Simulation summary

Crystal & Case & Theory & Remark & Initial-state O 1s binding-energy shift (relative to its element's mean in the defect-free film) [eV] & Initial-state O 1s binding-energy shift (relative to the same atom without the defect) [eV] \\
\hline
amorphous InGaZnO4 of low density (4.75 g/cm³) & O atom (bonded to 3 In and 1 Zn; 3.34 Å from the defect) at an O vacancy (charge +2; the missing O was bonded to 1 In, 1 Ga and 1 Zn; nearest metals Zn at 2.3 Å, In at 3.3 Å, Ga at 3.3 Å and In at 3.6 Å) & r²SCAN & not checked against measurements; a learned potential made the glass; without the cell's charged background, about 0.2 eV higher per unit of positive charge; with the core hole its sign may differ & 0.06 & 0.07 \\
a-GaZnO (Ga:Zn = 1:1) & O atom (bonded to 2 Ga and 1 Zn; 2.79 Å from the defect) at an O vacancy holding one H (charge -1; as H on metal; the missing O was bonded to 2 Ga and 2 Zn; nearest metals Ga at 1.3 Å, Zn at 1.8 Å, Zn at 2.1 Å, Zn at 3.2 Å and Zn at 3.4 Å) & r²SCAN & not checked against measurements; a learned potential made the glass; metals trap two of the electrons, and in HSE06 such forms are almost never as stable as charge +1; without the cell's charged background, about 0.2 eV higher per unit of positive charge; with the core hole its sign may differ & -0.29 & -0.08 \\